orthorhombic Cu₂GeTe₃(010) contact on orthorhombic Sb₂Se₃(100) / r2SCAN+rVV10 with HSE06 band edges (remark: this method failed a lab check: a barrier's change between two metals on one substrate) / ΦBn 0.15 eV / ΦBp 1.19 eV
CuPd(110) deposited on Al-terminated 211 MAX-type Ti₂AlC(0001) / r2SCAN+rVV10 (remark: this method failed its lab check) / work of separation 4.01 J m-2 / work of adhesion (limited to the metal's work of cohesion) 3.90 J m-2 / equilibrium contact angle 0 °